Simulation summary

With DFT (PBE), we obtain for P substituting for O (site 3 of 3) in TiSi2O6 (C2) (4.17% P) a lattice parameter a of 9.651 angstrom, a b lattice parameter of 5.062 angstrom, a c lattice constant of 5.848 angstrom, a ⟨d_NN⟩ (dopant site, 2-fold coordination) of 2.318 angstrom and a relative change in volume per atom of 3.115 %.